DFT results

- (0001) face of low quartz (α-SiO2), terminated by geminal silanols at 9.7 per nm², surface O atom (bonded to Si, and to O of the adsorbate; 1.8 Å below the adsorbate-free surface's top heavy atom) beside adsorbed atomic O, 0.70 nm⁻² coverage: r²SCAN ΔSCF on r²SCAN+rVV10 geometries (remark: its lab check passed, but had no case like this; at best metastable, as a reacted form is lower; a bond of the surface opens; less sure, as electrons probably drifted into a level that the hole pulls down) core-level O 1s binding energy (from the vacuum level of the adsorbate-free surface, calibrated to one measured line) 539.02 eV, core-level O 1s binding-energy shift (relative to the substrate's own line) 1.01 eV, final-state (screening) part of the O 1s shift (relative to the substrate's own line) -0.35 eV